Computed values

crystal & symmetry & system & functional & remark & result \\
\hline
tetragonal BaSrCu2Se2F2 & P4mm, No. 99 & N_Se center, 1a site at (0, 0, 0.5) & r2SCAN with HSE06 band edges & - & (+/0) charge transition level above the VBM 0.34 eV; (+/0) charge transition level below the CBM 2.19 eV; (0/-) charge transition level above the VBM 1.07 eV; (0/-) charge transition level below the CBM 1.46 eV \\
orthorhombic CdZn4Se4S & Imm2, No. 44 & Li_Cd center & r2SCAN with HSE06 band edges & further charges may be stable & (0/-) charge transition level above the VBM 0.22 eV; (0/-) charge transition level below the CBM 2.08 eV \\
ZrRhSb & F-43m & Zr vacancy & hybrid DFT (HSE06) & - & (2+/+) charge transition level above the VBM 0.13 eV; (2+/+) charge transition level below the CBM 1.41 eV; (+/0) charge transition level above the VBM 0.22 eV; (+/0) charge transition level below the CBM 1.32 eV; (0/-) charge transition level above the VBM 0.30 eV; (0/-) charge transition level below the CBM 1.24 eV \\
rhombohedral barium zirconium oxide & R-3c, No. 167 & Zr_i center & DD-RSH-CAM & - & (0/-) charge transition level above the VBM 5.17 eV; (0/-) charge transition level below the CBM 0.66 eV; (-/2-) charge transition level above the VBM 5.60 eV; (-/2-) charge transition level below the CBM 0.23 eV \\